Simulation summary

Formula, System, Theory, Remark, Upper cutoff frequency for 50% of the cumulative phonon thermal conductivity [THz], Phonon mean free path at 50% cumulative thermal conductivity [nm]
zinc-blende SiC, "lithium atom occupying a carbon lattice site, defect charge +1, 2S = 2, off-center Li (vacancy-interstitial-like geometry), n_def = 1×10²⁰ cm⁻³, BTE-RTA at 300 K, phonon-carrier scattering not included", PBEsol (partly with r2SCAN force constants) + T-matrix and Boltzmann transport, "the same calculation in r2SCAN missed its lab check on dopants that give free carriers; the defect's scattering is probably a little low; leaves out scattering by the defect's spin or reorientation; may not be converged in the phonon mesh; from a small supercell, whose images affect the defect strongly; rough, as an atom is too loosely held to be harmonic; sensitive to a small gap between the defect's levels", 8.6, 32